First-principles data

Formula, Symmetry, System, Functional, Remark, Result
Ca4AsSe2Cl, I4/mmm, -, PET-OMAD-S (machine-learned potential), -, incompressibility 44 GPa
CsGeAs, P3m1, -, PBEsol+D3, doubtful: the gap is so narrow that the bands may be inverted, me* 0.18 m₀
LiZrSe2, P-3m1, +0.75% uniaxial strain along [0001], r²SCAN+SOC, -, "electronic DOS in a window of about ±0.2 eV centered on the Fermi energy 0.407 states/eV per atom; mean magnitude of the group velocity on the Fermi surface 5.133 10⁵ m/s; E_strained − E_unstrained 0.306 meV per atom; σ (uniaxial, tension positive) 0.640 GPa"
LaScPt2Zn, I-4m2, -1.5% biaxial strain in the (001) plane, HSEsol, -, average volume per atom 20.0 Å³/atom